Calculated properties

formula & case & functional & remark & result \\
\hline
amorphous SiO2 with 4.1 F per nm² & etch step (*O)2SiF2 + Cl(g) → (*O)SiClF2 + *O• (Cl• breaking the Si-O back bond, from the Si side; once the site has reacted with 1 HF), at a site where one Si atom starts bonded to F at 1.56, F at 1.57, O at 1.60, O at 1.60 Å, 1.45 nm² cell & r2SCAN+rVV10 & this method missed its lab check on barriers; one patch of a glass that a learned potential made; one site of one small amorphous model; semilocal DFT tends to lower or remove radicals' barriers; the surface is metastable, as it has a lower form & activation barrier (from the adsorbed state) 1.22 eV; reverse barrier 0.03 eV; overall barrier (largest rise from any state to a later one) 1.22 eV \\
β-Si3N4(0001) with mixed NH2 (6.0 per nm²) and NH (6.0 per nm²) termination & reaction N-TaCl4* + NH3 → N-TaCl3(NH2)* + HCl (co-reactant's ligand exchange; following N-H* + TaCl5 → N-TaCl4* + HCl; the grafted Ta is bonded to one N of the surface; one surface proton has also moved), surface supercell of 1.50 nm² & ωB97M-V//r2SCAN+rVV10 & r2SCAN+rVV10 missed its lab check on barriers; the saddle may be that of another motion & activation barrier (from the adsorbed state) 1.26 eV; transition-state energy (relative to the separated reactants) 0.32 eV; reverse barrier (from an intermediate) 0.45 eV \\
2×1-reconstructed Si(100) with both atoms of each dimer terminated by one H apiece & reaction Si2H6 → SiH2(SiH3)* + H* (opening one of the surface's Si-Si bonds), supercell area of 1.18 nm² & ωB97M-V//r2SCAN+rVV10 & r2SCAN+rVV10 missed its lab check on barriers & activation barrier (from the adsorbed state) 2.43 eV; transition-state energy (relative to the separated reactants) 1.93 eV \\
hydrogen-terminated Si(001)-2×1 surface & reaction SnCl2(g) + H* → SnHCl2* (insertion in a surface bond) at a surface Ge atom next to Si, simulation cell of area 2.36 nm² & HSE06-D3(BJ)//r2SCAN+rVV10 with a CCSD(T) cluster correction & not checked against measurements & activation barrier (from the adsorbed state) 1.55 eV; transition-state energy (relative to the separated reactants) 0.85 eV; reverse barrier 1.60 eV; overall barrier (largest rise from any state to a later one) 1.55 eV \\